Calculated properties

The reaction Al-O-H* + SiCl4 → Al-O-SiCl3* + HCl (next cycle's ligand exchange; following O-H* + AlMe3 → O-AlMe2* + CH4 and then O-AlMe2* + H2O → O-AlMe(OH)* + CH4 and then O-AlMe(OH)* + H2O → O-Al(OH)2* + CH4; the grafted Al is bonded to one O and one OH of the surface) on α-cristobalite SiO2(101) surface with 4.9 single silanol groups/nm² (1.63 nm² surface cell) was studied in r2SCAN+rVV10 (remark: the starting surface has a lower form), where its product bond length r(Si–O) for the newly formed bond equals 1.57 Å.

Within TASK on r2SCAN geometries, Si-doped In2O3 (Ia-3, 4.8×10²⁰ cm⁻³, 1.56% of In sites substituted) (ordered neutral dopants, site CN = 6 (O neighbors), undoped-host lattice (r2SCAN), site sym. -3, w/o SOC) (remark: the same calculation in HSE06 missed its lab check; another form is close in energy, and other methods may prefer it) is found to have a Fermi energy measured from the top of the valence band of 3.360 eV, an increase in the optical absorption threshold energy of 0.704 eV, an electron Drude effective mass of 0.346 m_e and an ω_p (unscreened) of 1.38 eV.

Within r2SCAN+rVV10, the etch step (*N)3Si(NH2) + HF(g) + NH3(g) → (*N)2SiF(NH2) + *NH + NH3(g) (HF breaking the Si-N back bond, with NH3 as the proton's relay) on amorphous Si3N4 with 4.3 NH2 and 4.3 NH per nm² (at the Si that starts bonded to N at 1.73, N at 1.73, N at 1.79 and N at 1.79 Å, whose 1.79 Å bond breaks, 1.16 nm² cell) (remark: one patch of a glass that a learned potential made; one site of one small amorphous model; other bonds change too; the saddle covers only a later part of the step; the surface is metastable, as it has a lower form) is found to have a ZPE correction to the activation energy from the adsorbed state of 0.01 eV and a ZPE correction to the transition-state energy relative to the separated reactants of 0.17 eV.

The Au–Na complex (Au(Si)–Na(i)) in diamond cubic Si (minimum-energy configuration at every charge state) was studied in r²SCAN (remark: the spin is unsure), where its ε(+/0) − E_v equals 0.16 eV, its pressure coefficient of ε(+1/0) − E_V equals -5 meV/GPa and its pressure coefficient of E_C − ε(+1/0) equals -13 meV/GPa.

Within rev-vdW-DF2, adsorbed TiBr4 on the Si-terminated (111) surface of C54-phase TiSi2 at a N(CH3)2 precoverage of 3.7 nm⁻² (1.36 nm² surface supercell) (remark: an adsorbed state may be short-lived) is found to have a q_ads (Bader) of -0.37 e, a ΔΦ (after minus before adsorption) of 1.27 eV and a highest harmonic wavenumber of the adsorbate of 367 1/cm.

Si nitride Si-N bond cleavage by OH⁻ (Si(OH)3-NHSiH3 cluster, aqueous phase) (4 additional explicit H₂O, etchant at 1 mol L⁻¹, associative reaction path) was studied in LC-ωPBE-D3(BJ)/SMD//B3LYP-D4 (remark: this method missed its lab check; ωB97M-V's Si-N barriers are far below those from measured etch rates), where its ΔG‡(25 °C, largest rise from reactants or any earlier minimum) equals 61.5 kJ mol⁻¹ and its lg(k/s⁻¹) per bond from Eyring theory at 25 °C and c(etchant) = 1 mol/L equals 2.0.

The F–Ga complex (F(O)–Ga(Mg)) in cubic MgO (Fm-3m) (charge +1, spin 1/2, about C4v symmetry, nucleus: Mg with 1 F at 1.95 Å and 5 O at 1.99 to 2.10 Å, 4.49 Å from the atom with the most spin) was studied in PBEsol on HSE06 geometries (remark: this charge is never the stable one; the isotropic part lacks core polarization), where its ²⁵Mg Fermi contact term a_iso equals -3.73 MHz and its ²⁵Mg axial hyperfine parameter b (A∥ = a + 2b) equals -0.19 MHz.

Within rev-vdW-DF2, Al(N(CH3)2)(acac) adsorbed on Al/Ru-terminated RuAl(110) (acac: acetylacetonate) is found to have an Al–N bond distance in the adsorbate of 1.90 Å and a C–N bond distance in the adsorbate of 1.47 Å.

Within r2SCAN + one-dimensional multiphonon theory with HSE06 coupling, a vacancy of Ga in zinc-blende GaP (F-43m) (net spin 3 μB at charge 0 and 2 μB at charge -1) (remark: the spin is unsure; the carrier changes its orbital on the way; from an extrapolated curve; other routes probably dominate; near or past the s-wave limit, so it only shows fast capture; such values missed their lab check badly, and real capture can be far faster) is found to have a direct nonradiative multiphonon hole capture cross section at T = 300 K, initial charge state -1 of 1.3e-13 cm².

Within r2SCAN on r2SCAN+rVV10 geometries, an I atom (bonded to Si) of intact adsorbed SiI4 on CoSi2(111) (bare, Si-Co-Si termination) (adsorbed at an areal density of 0.91/nm²) (remark: at best metastable, as a reacted form is lower) is found to have a ground-state q_Bader(I) of -0.43 e.

Within RPBE, diffusion of O along the Mo(110)–TaN(0001) coincidence boundary, with N-terminated WC-type TaN (domain-matched at 15:14 surface unit cells, 0.4° twist, TaN carrying strains of 1.4% and -0.7%) (remark: the same calculation in r2SCAN missed its lab check; an idealized interface; metastable, as the host can rebuild around the defect) is found to have a barrier to interstitial diffusion of O along [-111] of 2.00 eV and a barrier to interstitial diffusion of O along [1-12] of 1.66 eV.

interstitial hydrogen in amorphous indium hafnium oxide (In:Hf = 5:1) (mean over samples) was studied in DD-PBE0 + transition-state theory with r2SCAN prefactors (remark: a learned potential made the glass; the activation energy is too high, to judge by measurements on In-Ga-Zn oxides), where its log D (base 10, D in cm²/s) for the +1 charge state at 100 °C equals -17.9, its log D (base 10, D in cm²/s) for the +1 charge state at 200 °C equals -14.4, its log D (base 10, D in cm²/s) for the +1 charge state at 300 °C equals -12.1 and its log D (base 10, D in cm²/s) for the +1 charge state at 400 °C equals -10.4.

The Hf–Si complex (Hf(Al)–Si(Al)) in theta-Al2O3 (charge +1, spin 1/2, on the Al site with 4 O at a mean 1.77 Å and the Al site with 6 O at a mean 1.93 Å, about Cs symmetry, nucleus: Al with 4 O at 1.76 to 1.79 Å, 2.99 Å from the atom with the most spin, mean of 2 alike) was studied in DD-PBE0 on HSE06 geometries (remark: this charge is never the stable one; the isotropic part lacks core polarization), where its isotropic ²⁷Al HFCC equals 7.83 MHz and its axial part b of the aluminum-27 hyperfine interaction (A∥ = A_iso + 2b) equals 5.40 MHz.

Within DD-PBE0 on HSE06 geometries, W on Hf's site next to interstitial O in HfZrO4 (Pc) (polar orthorhombic phase, Hf and Zr in alternate (001) planes, charge -1, spin 1/2, about C1 symmetry, nucleus: Hf with 7 O at 2.02 to 2.35 Å, 3.66 Å from the atom with the most spin) is found to have a local spin population from Voronoi analysis of 0.005 electrons.

An N atom (in C8H26N4Zr; bonded to H, 2 C and Zr; donating an H bond to O; one of 2 alike) of reacted Zr(NMe2)4 (turned into C8H26N4Zr (with H2 from the slab, on O)) on hydroxyl-terminated monoclinic HfO2 (-111) (terminal OH: 2.3 nm⁻², bridging OH: 2.3 nm⁻², H2O: 2.3 nm⁻²) (adsorbed at an areal density of 0.76/nm²) was studied in HSE06 ΔSCF on r2SCAN+rVV10 geometries (remark: not checked against measurements; other products may be lower), where its N 1s core-level shift relative to N bonded to 2 C and Zr in gas-phase Zr(NMe2)4 equals 1.94 eV.

Within r²SCAN, the recoil ejection of GaF from the surface of rearranged form of bare β-Ga2O3(010), then modified (O replaced by 2 F: 0.7 per nm²) (GaF kicked as a unit along the outward surface normal, shared ligands included, bound by 3 Ga-O and 1 F-Ga bonds, Ga 0.53 Å below the topmost atom, 1.37 nm² supercell, T = 0 K) is found to have a ⟨d(Ga-O)⟩ to the surface before the kick of 1.82 Å, a r(F–Ga) of the bond to the substrate prior to the kick of 1.90 Å, a Ga–F distance inside the group before the recoil kick of 2.10 Å, a Σq_Bader of the group before the kick of 1.14 e, a Bader partial charge on the recoil gallium atom before it is kicked of 1.88 e and an average QTAIM charge of the Ga atoms directly bonded to it before the impulse of 1.98 e.

Within r²SCAN, a Zn atom (neighbours O at 1.88, 1.89 and 1.93 Å; nearest metal Zn at 2.64 Å; 2.19 Å from the defect) at an O vacancy (charge +2; the missing O was bonded to 1 Ga and 2 Zn; nearest metals Zn at 2.2 Å, Zn at 2.3 Å, Ga at 2.7 Å, Ga at 3.1 Å and Zn at 3.3 Å) in amorphous oxide of Ga and Zn in the atomic ratio 1:5 (remark: not checked against measurements; a learned potential made the glass; includes a lasting rearrangement of the glass; without the cell's charged background, about 0.2 eV higher per unit of positive charge; with the core hole its sign may differ) is found to have an initial-state zinc 1s core-electron binding energy minus its mean value in the film without defects of 1.03 eV and a Zn 1s binding energy shift without final-state effects, relative to the same atom in the absence of the defect of 1.21 eV.

ZrO2, polar orthorhombic phase (Pca21) (film constrained in plane to the (011) net of the polar phase, biaxially strained by +2%, in its own energetically favored orientation) was studied in r2SCAN+rVV10 (remark: not checked against measurements), where its min(a_pc, b_pc, c_pc) equals 5.066 Å, its intermediate edge length of the pseudocubic cell equals 5.102 Å and its largest pseudocubic lattice parameter equals 5.376 Å.

The band of the symmetric C-H stretch of CH3 bonded to Al (one mode per cell) at the reacting site before the step O-AlMe(OiPr)* + H2O → O-Al(OH)(OiPr)* + CH4 (earlier: AlMe2(OiPr) monomer binds at O-H and loses Me as CH4) on amorphous InGaZnO4 with a surface OH density of 6.9 nm⁻² (1.2 nm² supercell) was studied in r2SCAN+rVV10 (remark: not checked against measurements; one small patch, and a learned potential made the glass), where its surface-normal component of the infrared intensity per cell equals 9.5 km/mol.

Within DD-PBE0 on HSE06 geometries, Pt on Si's site in 3C-SiC (F-43m) (3C polytype, charge 0, spin 1, about Cs symmetry, nucleus: C with 3 Si at 1.84 to 1.88 Å and 1 Pt at 2.05 Å, 2.05 Å from the atom with the most spin) (remark: the ground state is unsure) is found to have an A_iso(¹³C) of 8.83 MHz, a dipolar part of the ¹³C hyperfine interaction, (A∥ − A_iso)/2 of 8.16 MHz and a local spin population from Voronoi analysis of 0.205 electrons.

An O atom (bonded to 3 In and 1 Ga; 2.73 Å from the defect) at an O vacancy with one H 2.0 Å away (charge -1; as H on metal; the missing O was bonded to 3 In; the metals nearest to the vacant site are In at 1.7 Å, In at 1.7 Å, In at 2.2 Å, Ga at 3.6 Å and Ga at 3.6 Å) in amorphous oxide with a metal composition of In:Ga:Zn = 3:1:2 was studied in r²SCAN (remark: not checked against measurements; a learned potential made the glass; metals trap two of the electrons, and in HSE06 such forms are almost never as stable as charge +1; without the cell's charged background, about 0.2 eV higher per unit of positive charge; with the core hole its sign may differ), where its initial-state oxygen 1s core-electron binding energy minus its mean value in the film without defects equals 0.68 eV and its O 1s binding energy shift without final-state effects, relative to the same atom in the absence of the defect equals 0.38 eV.

Within r2SCAN+rVV10, antipolar orthorhombic (Pbca) HfO2 with Sc on 6.25% of the cation sites and compensating vacancies on 1.56% of the O sites (clamped to the polar phase's (001) plane at -2% biaxial strain, in its own lowest orientation, one quasi-random Hf30Sc2O63 cell) is found to have an effective coordination of Sc atoms of 6.3, a mean bond length around Sc of 2.139 Å, an effective coordination of Hf atoms of 6.8, a mean bond length around Hf of 2.129 Å, an effective coordination of O atoms of 3.4 and a mean bond length around O of 2.128 Å.

Within rev-vdW-DF2, SiHCl2 adsorbed on Si-terminated PtSi(011) (axes b < a < c) precovered with 17.7 Pt per nm² (1.58 nm² cell) (remark: an adsorbed state may be short-lived) is found to have a shortest interfacial Cl–Pt bond, adsorbate Cl to surface Pt of 2.62 Å, a shortest interfacial Si–Pt bond, adsorbate Si to surface Pt of 2.30 Å, a max. Cl-Si bond length (adsorbate) of 2.18 Å and a Si–H bond distance in the adsorbate of 1.49 Å.

A Zn atom (bonded to 4 O; 3.27 Å from the defect) at an O vacancy (charge 0; the missing O was bonded to 3 In and 1 Zn; nearest metals In at 1.9 Å, Zn at 2.3 Å, In at 2.4 Å, In at 2.5 Å and Zn at 2.8 Å) in amorphous oxide with a metal composition of In:Ga:Zn = 2:1:3 was studied in r²SCAN (remark: not checked against measurements; a learned potential made the glass; it may ionize in a larger cell; with the core hole its sign may differ), where its initial-state zinc 1s core-electron binding energy minus its mean value in the film without defects equals 0.12 eV and its Zn 1s binding energy shift without final-state effects, relative to the same atom in the absence of the defect equals 0.26 eV.

gaseous Ga(C5Me5)Me2 (name: dimethyl(pentamethylcyclopentadienyl)gallium) was studied in binary-encounter-Bethe (BEB) theory on G0W0 levels//ωB97X-D3(BJ) (remark: not checked against measurements), where its total electron impact ionisation cross-section at 50 eV equals 35.7 Å², its total electron impact ionisation cross-section at 70 eV equals 37.3 Å², its total electron impact ionisation cross-section at 100 eV equals 36.0 Å², its total electron impact ionisation cross-section at 200 eV equals 28.4 Å², its total electron impact ionisation cross-section at 500 eV equals 16.7 Å² and its total electron impact ionisation cross-section at 1000 eV equals 10.2 Å².

*N2H4 → *NH2NH + *H on CO*-precovered Ir(111), 7.8 CO* nm⁻² (1.03 nm² surface supercell) was studied in harmonic transition-state theory on RPBE//rev-vdW-DF2 (remark: the layer rearranges into a higher form than its reference, and a lower one may exist), where its log10(k_f/s⁻¹) at 200 °C equals 6.2, its log10(k_f/s⁻¹) at 300 °C equals 7.4, its log10(k_f/s⁻¹) at 400 °C equals 8.3 and its log10 of the reverse rate coefficient in s⁻¹ per surface site at 300 °C, for unit coverages of the reacting species equals 6.3.

Within RPBE//rev-vdW-DF2, Mo((CH3)3CN)2(N(CH3)2)2 adsorbed on Mo(321) precovered with 7.8 O per nm² (1.67 nm² cell) (remark: the same calculation in rev-vdW-DF2 missed its lab check on clean surfaces; the layer rearranges into a higher form than its reference, and a lower one may exist; it may split as it lands; an adsorbed state may be short-lived) is found to have an adsorption energy difference from the bare surface (positive if weaker) of 2.29 eV.

Within r2SCAN-D4//ωB97X-D3(BJ), the gas-phase dissociative ionization e⁻ + Zr(NMe2)3(OSiH3) → Zr(NMe2)3⁺ + SiH3O + 2 e⁻ (remark: not checked against measurements) is found to have a thermochemical threshold at 0 K of 10.78 eV.

Within LAK ΔSCF on r2SCAN geometries, an In atom (neighbours O at 1.99, 2.03, 2.07 and 2.16 Å; nearest metal Zn at 3.16 Å; 2.38 Å from the defect) at an O vacancy (charge +2; the missing O was bonded to 3 In and 1 Ga; nearest metals In at 2.4 Å, In at 2.5 Å, Ga at 2.6 Å, In at 2.8 Å and Zn at 3.4 Å) in amorphous oxide with a metal composition of In:Ga:Zn = 5:1:6 (remark: not checked against measurements; a learned potential made the glass; without the cell's charged background, about 0.2 eV higher per unit of positive charge) is found to have an In 3d chemical shift in binding energy, referenced to the average of all In sites in the defect-free film of 0.05 eV.

Within GGA-PBEsol, a Co atom occupying an Al lattice site (Co(Al)) in w-AlN (+1 charge state with 5 unpaired e⁻) is found to have an interatomic separation r(Co-N) for the 3 N atoms closest to Co of 1.89 Å, a harmonic cobalt–nitrogen stretch constant for the 3 closest nitrogen atoms of 8.6 eV/Å², a 4th shortest Co–N interatomic distance of 1.90 Å and a bond-stretching force constant k between Co and its 4th closest N atom of 7.7 eV/Å².

Within PBEsol on r2SCAN geometries, vacancy-mediated migration of Os in cubic TiN (Fm-3m) (substitutional on the N site, paired with a N vacancy, chemical potentials limited by the elemental phases or spontaneous vacancy formation, competing compounds neglected) (remark: the same calculation in r2SCAN missed its lab check; diffusion in real samples may be far faster) is found to have a Q with thermal equilibrium vacancies (Ti-rich limit) of 2.34 eV and a Q with thermal equilibrium vacancies (N-rich limit) of 4.88 eV.

Within r²SCAN, the B–Y complex (B(Si)–Y(Hf)) in zircon-type HfSiO4 (minimum-energy configuration at every charge state) (remark: not checked against measurements) is found to have a defect relaxation volume in charge state -1 at E_F = E_VBM of 2.7 Å^3 and a relaxation volume of the defect with charge -1, electron chemical potential at the CBM of -1.3 Å^3.